Calculated properties

Within GGA-PBEsol, the band of the rock of CH3 bonded to Si (the highest in wavenumber of 3 such; 3 modes per cell) at the reacting site after the step SiMe3(NMe2) → SiMe3* + NMe2* on Ru(0001), with a quarter layer of O in hcp hollows (2×2) (1.0 nm² cell) (remark: not checked against measurements; the product may have lower forms) is found to have an integrated IR absorption intensity per cell, polarised along the surface normal of 95 km/mol. Within B2GP-PLYP-D3(BJ)//ωB97X-D3(BJ), the gas-phase dissociative ionization e⁻ + BMe2(SMe) → BMe2 + SMe⁺ (rearranged) + 2 e⁻ (remark: not checked against measurements) is found to have a thermodynamic threshold (T = 0 K) of 12.39 eV. A Ga atom (bonded to 4 O; to 5 O without the defect; 2.44 Å from the defect) at an O vacancy with one H 4.3 Å away (charge +1; as H on metal; the missing O was bonded to 3 Ga and 1 Zn; the metals nearest to the vacant site are Ga at 2.1 Å, Zn at 2.2 Å, Ga at 2.4 Å, Ga at 2.5 Å and Ga at 3.1 Å) in amorphous InGaZnO4 with a low mass density of 5.53 g cm⁻³ was studied in r2SCAN meta-GGA (remark: such values missed their lab check; a learned potential made the glass; the structure isn't a minimum in HSE06), where its ⁷¹Ga C_Q equals -16.1 MHz and its electric-field-gradient (EFG) asymmetry η equals 0.77. A Cl atom (bonded to Al of the surface) of reacted Si2Cl6 (split into Cl4Si2 (on Al and N) and 2 × Cl (on Al)) on bare AlN(10-10) (coverage 1.08 per nm²) was studied in PBEsol ΔSCF on r2SCAN+rVV10 geometries (remark: its lab check passed, but had no case like this; other products may be lower), where its Cl 2p3/2 core-level binding energy (CLBE, from the surface's pre-adsorption vacuum level, aligned to one measured peak) equals 202.94 eV. Within binary-encounter-Bethe (BEB) theory on G0W0 levels//ωB97X-D3(BJ), gaseous IrCp(CO)(NMe3) (name: carbonyl(cyclopentadienyl)(trimethylamine)iridium) (remark: not checked against measurements) is found to have a total electron impact ionisation cross-section at 8 eV of 0.961 Å², a total electron impact ionisation cross-section at 10 eV of 2.74 Å², a total electron impact ionisation cross-section at 12 eV of 4.81 Å², a total electron impact ionisation cross-section at 15 eV of 8.49 Å², a total electron impact ionisation cross-section at 20 eV of 15.9 Å² and a total electron impact ionisation cross-section at 30 eV of 26.5 Å². the product complex of the gas-phase protolysis WH2Cp2 + PH3 → WH2(PH2)Cp + CpH (singlet) was studied in PW6B95-D3(BJ)//ωB97X-D3(BJ) (remark: not checked against measurements), where its enthalpy relative to the separated reactants at 298 K equals 39.5 kJ mol⁻¹. An ordered monolayer of the carboxylic acid C8H8O2 (R-COOH → RCOO* + ½ H2, R = benzyl) on Au(111) (clean surface) (4.58 molecules per nm², 2 per cell) was studied in optB88-vdW on rev-vdW-DF2 geometries (remark: not checked against measurements; noisy by about 0.05 eV; without the herringbone reconstruction), where its work function of the bare surface equals 5.50 eV. Within DFT-LDA, Sc/Sb co-substituted rutile TiO2 (1 Sc and 1 Sb per 16 f.u., each replacing one Ti) (lowest arrangement found, stress-free, space group Fmmm, the ideal rutile cell's axes a ≤ b) (remark: not checked against measurements) is found to have a lattice parameter a of 4.570 Å, a lattice constant b of 4.570 Å, a unit-cell dimension c of 2.949 Å and a cell volume per formula unit of 30.81 Å3. the reaction (CH3)2NNH2* → N(CH3)2* + NH2* on Ir(111) precovered with 7.8 Cl per nm² (1.03 nm² cell) was studied in harmonic transition-state theory on RPBE//rev-vdW-DF2 (remark: the barrier may be too high, as the path starts above the reactants' lowest state; the saddle has no imaginary mode on a rigid slab; the layer rearranges into a higher form than its reference, and a lower one may exist; the search may have missed a lower arrangement of the layer; may be too fast, as any rise to the separated fragments isn't counted; the reactant is unbound in this method, so this means little), where its log10 kf(200 °C) in s⁻¹ equals -2.8, its log10 kf(300 °C) in s⁻¹ equals 0.1 and its log10 kf(400 °C) in s⁻¹ equals 2.2. Within r2SCAN on HSE06 geometries, a defect pair of Ga incorporated on the Mg sublattice and Ga incorporated on the Mg sublattice in B1 magnesium oxide (charge +1, spin 1/2, about C2v symmetry) (remark: this charge is never the stable one) is found to have a total net spin on gallium atoms of 0.37 electrons, a total net spin on magnesium atoms of 0.11 electrons and a total net spin on oxygen atoms of 0.52 electrons. An O atom (bonded to H and C; donating an H bond to O) of intact adsorbed acetylacetone (enol) on fluorinated monoclinic HfO2(001), with 7.6 bridging F per nm² (coverage 0.95 per nm²) was studied in HSE06 ΔSCF on r2SCAN+rVV10 geometries (remark: not checked against measurements; one of several forms of this termination; the surface is metastable, as it has a lower form), where its core-level O 1s binding-energy shift relative to O bonded to H and C in gaseous Hacac equals 0.98 eV. the transition state of the gas-phase reaction Mo((CH3)3CN)2(N(CH3)2)2 + SiH3OH → Mo((CH3)3CNH)((CH3)3CN)(N(CH3)2)2(OSiH3) (singlet path; second reactant: a molecular model of a lone silanol, in its smallest model; surface modeled: silica) was studied in ωB97X-D3(BJ), where its magnitude of the imaginary wavenumber equals 1176 1/cm, its additional inter-reactant Mo–H bond distance equals 2.23 Å, its Mayer bond order of the additional Mo–H bond between the two reactants equals 0.13 and its Hirshfeld fragment charge (first reactant) equals 0.28 e. The etch step (*Si)(*SiF)SiF2 + F2(g) → (*Si)SiF3 + *SiF2 (F2 breaking the Si-Si chain bond; once the site has reacted with 1 F2) on fluorine-terminated silicon (110) with one Si-F bond per top-layer atom (1.25 nm² cell) was studied in RPBE//r2SCAN+rVV10 (remark: r2SCAN+rVV10 missed its lab check on barriers; a lower path may exist; for an etchant aimed at that atom, though a free one may go elsewhere), where its Ea (from the adsorbed state) equals 0.10 eV, its TS energy relative to isolated reactants equals 0.18 eV and its overall Ea (max. rise from any state to a later state) equals 0.18 eV. Within HSE06 hybrid DFT, Be on Ga's site next to Mg on Ga's site in wurtzite GaN in P63mc (charge -1, spin 1/2, about C1 symmetry) is found to have a total net spin on beryllium atoms of 0.00 electrons, a total net spin on gallium atoms of -0.01 electrons, a total net spin on magnesium atoms of 0.03 electrons and a total net spin on nitrogen atoms of 0.98 electrons. gaseous W(CO)5(PH3) (name: pentacarbonyl(phosphine)tungsten) was studied in B2GP-PLYP-D3(BJ)//ωB97X-D3(BJ) (remark: not checked against measurements; another form is lower in this method), where its adiabatic electron affinity (anion is a weakly bound complex of fragments) equals 0.43 eV and its vertical electron detachment energy of the weakly bound anionic fragment complex equals 2.11 eV. Within r2SCAN meta-GGA, defect complex V_O + 2 H near the heterointerface of an amorphous HfO2 film on amorphous Al2O3 (0.1 Å into the amorphous Al2O3 from interface 1) (remark: one site in one model; a metastable level in HSE06; the same calculation in HSE06 missed its lab check) is found to have a (+1/0) charge transition level above the a-HfO2 VBM of 1.51 eV. Within r2SCAN+rVV10//rev-vdW-DF2, solid Cr(C8H11N)(CO)3 (C8H11N has SMILES CN(C)c1ccccc1) (molecular crystal, space group P-1, 4 formula units per primitive cell) (remark: the same calculation in rev-vdW-DF2 missed its lab check on differences between like compounds; melting and decomposition are ignored) is found to have a base-10 logarithm of the vapor pressure in Pa at 25 °C of -5.4, a base-10 logarithm of the vapor pressure in Pa at 100 °C of -1.0, a base-10 logarithm of the vapor pressure in Pa at 150 °C of 1.0, a base-10 logarithm of the vapor pressure in Pa at 200 °C of 2.6 and a T_subl at p_sat = 1 Torr of 458 K. Interstitial O (1.9 Å into the orthorhombic Hf0.5Zr0.5O2 from the electrode's outer plane that the polarization points towards; nearest its centre are O at 0.0 Å, Zr at 2.0 Å and Zr at 2.1 Å) in a stack of W(001)/orthorhombic Hf0.5Zr0.5O2/W(001) stack with 6.0 extra O atoms per nm² was studied in PBEsol on r2SCAN geometries (remark: atoms' shifts narrowly missed their lab check; one small model of the interface; the stack has a lower, rebuilt form; includes a wider rearrangement of the stack), where its initial-state Zr 3d binding energy shift due to the defect, for a single atom 2.0 Å from the defect centre equals -0.29 eV, its initial-state Zr 3d binding energy shift due to the defect, for a single atom 2.1 Å from the defect centre equals -0.31 eV, its initial-state W 4f binding energy shift due to the defect, for a single atom 2.1 Å from the defect centre equals 0.41 eV, its initial-state O 1s binding energy shift due to the defect, for a single atom 2.5 Å from the defect centre equals -0.04 eV, its initial-state O 1s binding energy shift due to the defect, for a single atom 2.6 Å from the defect centre equals -0.32 eV and its defect-induced initial-state O 1s binding-energy shift for one atom 2.7 Å from the defect center (lower-valued of 2 site types at that distance) equals -0.38 eV. An In atom (bonded to 6 O at 2.07 to 2.33 Å) in a-InZnO (In:Zn = 5:1) (defect-free, quenched sample 4) was studied in r2SCAN with semicore states (remark: such values missed their lab check, which had only other elements; a learned potential made the glass), where its quadrupole coupling constant C_Q of ¹¹⁵In equals -185 MHz. surface decomposition of SiBr2I2* to SiBrI2* + Br* on the Si termination of Mo5Si3(110) was studied in optB88-vdW//rev-vdW-DF2 (remark: not checked against measurements), where its surface reaction energy ΔE, each adsorbate in its own cell equals -0.41 eV. A C atom (bonded to H and 2 C, and to Co of the surface; C-C 1.43 to 1.44 Å, C-surface Co 2.36 Å; one of 2 alike) of intact adsorbed PhSH on adsorbate-free Co (0001) facet (coverage 1.19 per nm²) was studied in PBEsol ΔSCF on r2SCAN+rVV10 geometries (remark: not checked against measurements; at best metastable, as a reacted form is lower), where its core-level C 1s binding-energy shift (relative to C bonded to H and 2 C in gaseous PhSH, C-C 1.39 to 1.40 Å, after adding the adsorbate-free surface's work function) equals -0.36 eV. An O atom (in C2F3O2; bonded to C, and to Sn of the surface) of the adsorbed product of the step OH* + CF3COOH → O2CCF3* + H2O on hydroxylated rutile SnO2(110) with surface densities of 4.7 terminal and 4.7 bridging OH per nm² (coverage 0.78 per nm²) was studied in PBEsol ΔSCF on r2SCAN+rVV10 geometries (remark: not checked against measurements; the product may have lower forms), where its chemical shift ΔEb of the oxygen 1s binding energy relative to oxygen bonded to carbon in CF3COOH vapour equals -2.02 eV. An In atom (bonded to 6 O; 3.75 Å from the defect) at an O vacancy (charge +2; the missing O was bonded to 2 In and 1 Ga; nearest metals Ga at 1.3 Å, In at 2.4 Å, In at 2.5 Å, Zn at 2.9 Å and In at 3.3 Å) in amorphous mixed oxide of indium, gallium and zinc in the atomic proportions 10:1:1 was studied in HSE06 on r2SCAN geometries (remark: such values missed their lab check, which had only other elements; a learned potential made the glass; includes a lasting rearrangement of the glass; the sign means little, as η is near 1), where its quadrupole coupling constant C_Q of ¹¹⁵In equals -231 MHz. the reaction AlH(CH3)2* + CuCl* → AlH(CH3)2Cl* + Cu* on Al/Cu-terminated θ-CuAl2(101) was studied in harmonic transition-state theory on rev-vdW-DF2 (remark: this method missed its lab check on barriers; a bond is so stretched that an adsorbate may be little more than its pieces; further bonds break past the saddle), where its log10 of the reverse rate coefficient in s⁻¹ per surface site at 300 °C, for unit coverages of the reacting species equals 9.2.